Within DFT-PBEsol, B1 C1 Cs1 in P-6m2 is found to have a lowest zone-centre optic mode frequency (negative when imaginary) of 123.5 cm^-1.
Within DFT-r2SCAN, Al1 Ni3 Sr1 Zn1 in P2/m is found to have an average nearest-neighbor distance at the 18-coordinate Sr site of 3.202 Å.
Within vdW-DF2, Ag3Y6Al2In in Immm is found to have a N(E) within ~0.4 eV of EF of 0.810 states/eV per atom.
Within DFT-r2SCAN, MgPtPd2 in P4/mmm (-1% biaxial strain in the (001) plane) is found to have a N(E) within ~0.2 eV of EF of 0.940 states/eV per atom, an average electron speed at the Fermi level of 3.907 10⁵ m/s, a strain-induced change in total energy of 1.098 meV/atom and a mean in-plane stress (negative in compression) of -1.303 GPa.
Ru1 Ta3 W4 in Pmm2 was studied in DFT-r2SCAN, where its formation energy from the elements equals 0.1 eV/atom.
Cs1 F6 Li1 Pb1 in P312 was studied in SevenNet-l3i5 (machine-learned potential), where its GH equals 9.45 GPa, its modulus of elasticity (Hill average) equals 24.58 GPa, its elastic modulus C11 equals 38.05 GPa, its elastic modulus C12 equals 17.58 GPa, its elastic modulus C13 equals 12.33 GPa and its elastic modulus C33 equals 28.30 GPa.
Within DFT-r2SCAN, Ag2 S5 Sr2 Th1 in C2/m is found to have a calculated direct band gap of 1.736 eV.
Cu4 P2 Sr1 in R-3m was studied in DFT-r2SCAN (remark: without LO-TO splitting), where its highest optical phonon frequency at Γ equals 297 cm^-1.
SrZrP2O8 in P-3m1 was studied in DFT-HSE06, where its calculated direct band gap equals 5.617 eV.
Within DFT-HSE06, MoRu2 in P-6m2 is found to have a formation energy from the elements of 0.1 eV/atom.
Within LC-ωPBE+SOC, CaBi2O6 in P-31m is found to have a calculated band gap Eg of 7.9 eV.
Within DFT-PBEsol, Cd2 Hg2 S1 Se1 Te2 in Pm is found to have a polycrystalline transverse sound velocity of 1.425 km s⁻¹ and a Debye temperature from elastic constants of 153.2 K.
O8 Si3 Ti1 in Cmmm was studied in DFT-r2SCAN, where its theoretical density equals 4.269 g/cm³, its average nearest-neighbour interatomic distance equals 1.788 Å, its lattice parameter a equals 6.012 Å, its b lattice parameter equals 6.115 Å, its c equals 5.504 Å and its average nearest-neighbor distance at the 6-coordinate Ti site equals 1.920 Å.
Cd2 Hg1 Mg2 Te5 in R3m was studied in DFT (LDA), where its conduction-band effective mass equals 0.05 m₀.
hexagonal-diamond Ge (+4.5% shear strain between [0001] and [11-20]) was studied in DFT-HSE06, where its calculated direct band gap equals 0.212 eV.
Within SOGGA, As1 Ga2 In3 Sb4 in R3m is found to have a volume of 31 Å^3/atom.
As1 Mg1 Na1 O4 in I-4 (at 20 GPa) was studied in DFT-r2SCAN, where its volume equals 11 Å^3/atom.
Within SevenNet-l3i5 (machine-learned potential), Ca1 In1 Zn3 in I4mm is found to have an elastic modulus C11 of 49.93 GPa, an elastic modulus C12 of 38.30 GPa, an elastic modulus C13 of 44.39 GPa, an elastic modulus C33 of 69.54 GPa and an elastic modulus C44 of -1.64 GPa.
Si1 Ti1 Zr1 in P-62m was studied in SCAN, where its calculated band gap Eg equals 0.0 eV.
Br1 Cl1 I4 in P1 was studied in PBEsol+D3(BJ) (remark: doubtful), where its conduction-band effective mass equals 0.65 m₀.
S2 Se4 Ti1 Zr2 in C2/m (+2.25% biaxial strain in the (010) plane) was studied in rVV10, where its lowest zone-centre optic mode frequency (negative when imaginary) equals -110.3 cm^-1.
Ge1 La2 Ni3 in P-6m2 (+1% biaxial strain in the (0001) plane, other dimensions held) was studied in DFT-r2SCAN, where its N(E) within ~0.2 eV of EF equals 0.662 states/eV per atom, its strain-induced change in total energy equals 2.988 meV/atom and its mean in-plane stress (negative in compression) equals 2.280 GPa.
F4 H2 K1 Rb1 in I422 was studied in DFT-PBEsol, where its calculated band gap Eg equals 6.9 eV.
Hf1 N4 Ti1 Zr2 in Pmm2 was studied in r2SCAN+SOC (remark: doubtful: it includes the strain energy of another functional's geometry), where its formation energy from the elements equals -1.9 eV/atom.
Ca3 Nb1 O8 V1 in Cm was studied in DFT-r2SCAN, where its volume equals 14 Å^3/atom.
Hg1 S1 Te1 Zn1 in I212121 was studied in r2SCAN+SOC, where its harmonic mean of the directional hole effective masses equals 0.156 m₀.
Within PET-OMAD-S (machine-learned potential), Ga3 In1 P1 Sb3 in P3m1 (-3% uniaxial strain along [1-100]) is found to have a volume of 27 Å^3/atom.
TaMoS3Te in P3m1 (+2% biaxial strain in the (0001) plane, other dimensions held) was studied in r2SCAN+SOC, where its calculated band gap Eg equals 0.0 eV.
Ru1 Ti2 V2 in R-3m was studied in DFT-r2SCAN, where its N(E) within ~0.2 eV of EF equals 1.112 states/eV per atom.
Within DFT-r2SCAN, ordered GaSb0.75P0.25 in P-43m (-1.5% uniaxial strain along [111]) is found to have a strain-induced change in total energy of 2.130 meV/atom and an axial stress under uniaxial loading (tensile positive) of -1.714 GPa.
Al2 Au1 Ba1 Zn1 in I4mm was studied in vdW-DF-cx, where its N(E) within ~0.2 eV of EF equals 0.527 states/eV per atom.
Sr4Te2Br3Cl in Cm was studied in r2SCAN+rVV10 (remark: doubtful), where its conduction-band effective mass equals 0.49 m₀.